Simulation summary

| Compound | Case | Functional | Remark | Length of the shortest bond from bromine to surface iridium [Å] | Longest Br–Ir bond length to the surface [Å] | H···acceptor distance of the hydrogen bond accepted from O [Å] | z coordinate relative to the highest non-hydrogen atom of the slab without adsorbate [Å] |
|---|---|---|---|---|---|---|---|
| Ir(111)-(2×2) with 0.25 ML of O in fcc sites | Br atom (bonded to 2 Ir of the surface; accepting an H bond from O) of reacted HBr (split into Br (on Ir) and H (on O)), coverage 0.98 per nm² | r²SCAN+rVV10 | other products may be lower | 2.57 | 2.63 | 2.43 | 0.9 |